DFT results

formula, system, functional, remark, eigenvalue of the ¹³⁹La hyperfine interaction tensor with the smallest absolute value [MHz], middle eigenvalue of the ¹³⁹La hyperfine interaction tensor (ordered by absolute value) [MHz], principal ¹³⁹La hyperfine coupling of largest magnitude [MHz]
A-type La2O3, "Mn_La defect, charge 0, spin 2, about C1 symmetry, nucleus: La with 7 O at 2.34 to 2.98 Å, 3.91 Å from the atom with the most spin", HSE06, hardly checked against measurements for such a metal; the isotropic part lacks core polarization, 3.00, 3.19, 4.10